DFT results

Formula	Symmetry	Theory	G-modulus [GPa]	Young's modulus [GPa]	Poisson coefficient	Crystallographic density D_x [g/cm^3]	Modulus of hydrostatic compression [GPa]	Universal anisotropy index A^U
ZrGe2	Cmcm	DFT-r2SCAN	78.7	193	0.23	7.17	116	0.20
Fe2Co2NiIrGa2	P-4m2	DFT-r2SCAN	87.3	228	0.31	10.5	197	1.8
cubic AuOTi3	Pm-3m	DFT-r2SCAN	82.6	215	0.30	8.50	179	0.01
FeSn4	P4/mmm	DFT-r2SCAN	36.9	91.8	0.25	7.29	60.0	0.55
monoclinic Ge2Sc6SnTe3	C2/m	DFT-r2SCAN	41.0	103	0.25	5.24	68.2	0.62
hexagonal InLaPt	P-62m	DFT-r2SCAN	31.4	84.8	0.35	10.3	93.4	0.65
rhombohedral AsMgSe3	R-3	r²SCAN+rVV10	18.1	44.7	0.23	4.49	23.5	3.0
AuSn4Se2S	P2/m	r²SCAN+rVV10	24.1	63.9	0.33	7.33	60.6	2.7